Task: estimate the HSE06 ΔSCF on r2SCAN+rVV10 geometries result for a surface Hf atom (bonded to 6 O, and to I of the adsorbate; 1.3 Å below the adsorbate-free surface's top heavy atom) beside reacted HI (split into I (on Hf) and H (on O)) on clean m-HfO2(-111) (at a coverage of 0.76/nm²) (remark: its lab check passed, but had no case like this; its calibration, in a metal, may not carry over; other products may be lower; less sure for a transition metal in a compound).
Answer: Hf 4f7/2 BE (vs. E_vac of the adsorbate-free surface, one-point calibration to experiment) 21.56 eV